Calculated properties

formula & space group & functional & cell volume per atom [Å³ per atom] \\
\hline
GeSiB2As4O13 & P1 & DFT-HSE06 & 18.5 \\